Computed values

Q: What does r2SCAN meta-GGA give for a (001)-oriented HTT lanthanum cuprate surface (terminated by O over La)?
A: The surface energy γ is 1.30 J m-2.

Task: estimate the r²SCAN+rVV10 with HSE06 band edges result for interstitial Ba in BaB2Se4 (Cccm) (in the growth that favours it most) (remark: further charges may be stable).
Answer: defect formation energy at mid-gap 3.60 eV

Q: What does r2SCAN meta-GGA give for triclinic TiCa4N4 (P-1, triclinic)?
A: The energy above the hull (EAH) is 0.0 meV atom⁻¹, the cohesive energy is 4.93 eV/atom and the density ρ is 3.11 g/cm³.

Task: estimate the r2SCAN meta-GGA result for Sb diffusing interstitially in zinc-blende ZnTe (q = +1).
Answer: E_mig for 3D diffusion 0.66 eV

Task: estimate the r²SCAN+rVV10 result for a (11-20)-oriented rhombohedral Te2Se surface (R3m, rhombohedral) (terminated by half a layer of Te2Se over Te2Se).
Answer: mean of the two principal surface stresses (tension positive) 0.1 N/m

Task: estimate the r2SCAN meta-GGA result for a (101)-oriented orthorhombic GaPtAgO4 surface (Imma, orthorhombic) (terminated by Ga over Ag, from the bulk band edges).
Answer: electron affinity χ 4.48 eV

Q: What does DD-RSH-CAM give for F on O's site in SrSeO3 (P21/m) (site 2e at 0.83 0.25 0.89)?
A: The charge-state transition level (0/+) referenced to the VBM is 3.72 eV, the charge-state transition level (0/+) under the CBM is 3.07 eV, the charge-state transition level (-/0) referenced to the VBM is 3.97 eV and the charge-state transition level (-/0) under the CBM is 2.82 eV.

Task: estimate the r2SCAN meta-GGA result for a (101)-oriented tetragonal BeMgSe2 surface (I-42d, tetragonal) (terminated by half a layer of Se over Mg).
Answer: surface relaxation Δz of the outer Se atoms (relative to the slab center, outward positive) 0.18 Å